Calculated properties

Task: estimate the r2SCAN meta-GGA result for the (101) facet of CuAu-I-type MnPt.
Answer: surface energy 1.76 J/m2

Measurements on TiO2 (rutile, P42/mnm) find a mean surface energy of 2.2 J/m² (surface enthalpy).
Q: What does r2SCAN+rVV10 give for the (001) surface of ramsdellite TiO2 [Pnma]?
A: The surface energy is 0.78 J/m2.

Task: estimate the r2SCAN meta-GGA result for the (11-21) facet of hexagonal U-Co-Ga compound UCoGa [P-62m].
Answer: surface energy 1.50 J/m2

Q: What does r2SCAN meta-GGA give for the (111) facet of orthorhombic GeSiTi [Cmcm]?
A: The surface energy is 1.27 J/m2.